Simulation summary

According to r²SCAN+rVV10//rev-vdW-DF2, Ru(C6H6)(chd) adsorbed on Ru(10-15) precovered with 11.8 H per nm² (1.69 nm² cell, chd: 1,3-cyclohexadiene) (remark: the same calculation in rev-vdW-DF2 missed its lab check on clean surfaces; an adsorbed state may be short-lived) has a shift in adsorption energy vs. the clean surface (positive if weaker) of 1.53 eV.

At the rev-vdW-DF2 level, adsorbed HCO on Mo(110) with preadsorbed (CH3)3CN at 1.7 per nm² (1.75 nm² surface supercell) (remark: this method missed its lab check on clean surfaces; the clean surface's cell may differ in width) shows a shift in adsorption energy vs. the clean surface (positive if weaker) of -0.08 eV.